reaction Co(tmeda)Cl2* → Co(tmeda)Cl* + Cl* on Si-terminated CoSi2(111), tmeda: tetramethylethylenediamine | r2SCAN+rVV10//rev-vdW-DF2 (remark: this method puts whole depositions too far uphill) | reaction energy with each species adsorbed separately: -0.11 eV
substitutional Ga on the As site near the interface of HfO₂ on GaAs(110), 3.1 Å deep in GaAs, measured from interface 1 (upper (110) face of GaAs against HfO₂), 4 Ga neighbours | HSE06 (remark: one site in one model; this method missed its lab check) | (0/-2) charge transition level above the VBM of GaAs: 0.72 eV | depth of the (0/-2) level below the GaAs conduction band minimum: 0.53 eV | (0/-2) charge transition level above the VBM of amorphous HfO₂: 4.17 eV | thermodynamic transition level (0/-2), energy below the conduction band minimum of amorphous HfO₂: 1.38 eV
first transition state for Si-N bond cleavage in the silicon nitride cluster model SiF₃-NHSiH₃ by HF in water, 2 further explicit waters, etchant at 1 mol/L, associative path; at this point: Si-F forms and H transfer | ωB97M-V/SMD//B3LYP-D4 | WBI(Si–N_leaving): 0.85 | IAO net charge q(Si) of the central atom: 2.04 e | q_IAO(leaving N): -1.21 e | WBI(Si–F, forming): 0.14
(112̄0)-oriented 180° domain wall in Zn₀.₇₅₀Be₀.₂₅₀O with the wurtzite structure, a-plane (armchair) inversion domain boundary, one random occupation of 240 lattice sites | PBEsol on r2SCAN+rVV10 geometries (remark: not checked against measurements) | domain wall energy per unit area: 212 mJ/m² | mean energy barrier for one-step propagation of a planar domain wall: 174 mJ/m²
ZrSiO4 [I41/amd], Y on Zr's site, net spin 2 μB at charge +1 and 1 μB at charge 0 | DD-r2SCAN (remark: the carrier changes its orbital on the way; from an extrapolated curve; such barriers missed their lab check, and real ones can be far lower) | ΔEb for hole capture, q = 0 (classical, from potential energy curves along the configuration coordinate): 0.06 eV | hole capture barrier from Marcus theory (initial charge state 0): 0.07 eV
a-In–Ga–Zn–O with cation ratio In:Ga:Zn = 5:1:3, O atom (bonded to 2 In and 2 Zn; 2.40 Å from the defect) at an O vacancy (charge +2; the missing O was bonded to 3 In and 1 Zn; nearest metals Zn at 2.2 Å, In at 2.4 Å, In at 2.5 Å, In at 2.6 Å and In at 3.0 Å) | r2SCAN (remark: not checked against measurements; a learned potential made the glass; without the cell's charged background, about 0.2 eV higher per unit of positive charge; with the core hole its sign may differ) | initial-state O 1s core-level binding energy shift relative to the O average in the defect-free film: 0.83 eV | initial-state oxygen 1s core-electron binding energy minus that of the same atom without the defect: 0.21 eV
BN, recoiling N atom, hexagonal BN structure, bonded to 3 B, 192-atom cell at 0 K, at r2SCAN+rVV10's lattice, kicked about 3° off [10-10], 57° from pointing at a bonded neighbour, on a line that passes 0.1 Å from the B atom 2.9 Å ahead, one trajectory after a recoil of 32.6 eV | r2SCAN (remark: not checked against measurements) | trajectory's peak potential energy above that of the defect-free crystal: 24.93 eV
clean Co(0001), surface Co atom (bonded to 9 Co, and to 2 N of the adsorbate; level with the adsorbate-free surface's top heavy atom) beside intact adsorbed N2O, coverage 1.19 × 10¹⁴ cm⁻² | r2SCAN on r2SCAN+rVV10 geometries (remark: at best metastable, as a reacted form is lower) | ground-state QTAIM charge of Co: 0.21 e | QTAIM charge of Co in the presence of the core hole, including the hole's charge: 0.07 e | local spin magnetic moment on Co in the ground state: 1.74 μB | Co local magnetic moment (spin part, with core hole): 0.45 μB
the aqueous cleavage of the In-As bond of In(OH)2(H2O)-AsH2 (a cluster model of InAs) by HF, 1 further explicit water, etchant at 1 mol/L, a path on which the metal first binds the new group | DLPNO-CCSD(T)/CBS//B3LYP-D4 plus ωB97M-V/SMD solvation (remark: this method missed its lab check; includes the metal's uptake of water; the metal may hold too few waters) | free energy of the pre-reaction complex with respect to the isolated reactants at 25 °C: -6.3 kJ mol⁻¹ | Gibbs free energy of the first transition state (In-F bond formation and H transfer) relative to the separated reactants at 25 °C: 24.7 kJ mol⁻¹ | Gibbs free energy of the first intermediate (bond intact, new non-water ligand on the metal) relative to the separated reactants at 25 °C: -25.5 kJ mol⁻¹ | G(TS2, 3 H transfers) − G(separated reactants) at 25 °C: 83.7 kJ mol⁻¹ | Gibbs energy of the 2nd intermediate with respect to the infinitely separated reactants at 25 °C (bond retained, new group other than water coordinated to the metal): 32.3 kJ mol⁻¹ | Gibbs free energy of TS3 (In-As bond cleavage) relative to the separated reactants at 25 °C: 26.6 kJ mol⁻¹
GaF₃ (amorphous), reaction Ga* + F* + H(Me2amd)(g) → Ga(Me2amd)* + HF(g) (Me2amd = N,N'-dimethylacetamidinate) at a top Ga atom (originally bonded to 5 F), cell area 1.39 nm² | HSE06-D3(BJ)//r2SCAN+rVV10 (remark: not checked against measurements; one site of one small amorphous model) | reaction energy for uptake of the ligand: -0.83 eV
polar orthorhombic (Pca21) Hf0.75Zr0.25O2 with Sr on 3.12% of the cation sites and compensating vacancies on 1.56% of the O sites, stress-free, one quasi-random Hf23Zr8SrO63 cell, uniform polarization reversal with oxygen crossing the cation planes, through Pbcm | r2SCAN (remark: the same calculation in r2SCAN+rVV10 missed its lab check; real films switch at far lower fields) | intrinsic Ec from the steepest slope of the path (forward): 18.1 MV/cm | homogeneous-switching coercive field from the path's steepest slope, backward: 18.0 MV/cm
clean Ir(111), Cl atom (bonded to In, and to Ir of the surface; one of 2 alike) of intact adsorbed InCl3, coverage 0.98 × 10¹⁴ cm⁻² | r2SCAN ΔSCF on r2SCAN+rVV10 geometries (remark: its lab check passed, but had no case like this; at best metastable, as a reacted form is lower) | Cl 2p3/2 BE (vs. EF, one-point calibration to experiment): 197.80 eV
vacuum-separated HfO₂ (011) slab containing 8 cation planes and constructed from the non-centrosymmetric orthorhombic structure (space group Pca2_1), bulk P ∥ c, 1×2 cell, 1 × [OH⁻(ads) on the +P face, H⁺(ads) on the −P face] per 74 Å² cell | one-shot HSE06 on r2SCAN+rVV10 orbitals and geometries (remark: not checked against measurements; sensitive to the arrangement of H; the k-mesh can miss a band edge) | electron affinity (EA) based on the bulk conduction band edge, on the face with positive polarisation charge: 1.13 eV
a-In–Ga–Zn–O with cation ratio In:Ga:Zn = 3:1:1, O atom (neighbours Ga at 1.87 Å (which has 4 O), In at 2.18 Å (5 O), In at 2.26 Å (3 O), In at 2.34 Å (6 O); 2.45 Å from the defect) at an O vacancy (charge 0; the missing O was bonded to 2 In and 1 Ga; nearest metals In at 1.4 Å, Ga at 1.8 Å, In at 2.9 Å, In at 3.3 Å and Zn at 3.5 Å) | HSE06 ΔSCF on r2SCAN geometries (remark: not checked against measurements; a learned potential made the glass; includes a lasting rearrangement of the glass) | ΔBE(O 1s) relative to the O mean in the defect-free film: 0.65 eV
zinc-blende ZnS [F4̄3m], Mn atom occupying a Zn lattice site (MnZn), energetically preferred configuration in each charge state | r2SCAN (remark: not checked against measurements) | relaxation volume of the defect with charge 0: 4.2 Å³ | strain derivative of the formation energy in charge state 0 under tensile biaxial strain in the (001) plane: -17 meV/% | ∂E_form/∂ε for [110] uniaxial loading with free lateral relaxation, tensile strain positive, charge 0: -9 meV/%
one B atom on free-standing monolayer h-BN with a four-atom hole (one B and its three neighbours) | RPBE-D3(0) on r2SCAN+rVV10 geometries (remark: r2SCAN+rVV10 missed the one such barrier measured; bonds of the sheet break open; only between two bound sites, not for getting free; leaving the opening costs more; changing places with one of the sheet's atoms may be far easier; partly strain, at r2SCAN+rVV10's lattice constant) | permeation barrier across the sheet relative to the landing site: 0.54 eV